Sr2MgAlN3 (P1) | r2SCAN meta-GGA | net moment: 0.00 μB/atom
orthorhombic CrSnF7 (C222_1) | r2SCAN+U+rVV10 | net moment: 0.00 μB/atom
tetragonal Cs4Zn3CrO8 (P-4) | r2SCAN meta-GGA | net moment: 0.00 μB/atom
CuNi2PtO5 (Imma) | r2SCAN+U (remark: the magnetic order is undecided) | net moment: 0.06 μB/atom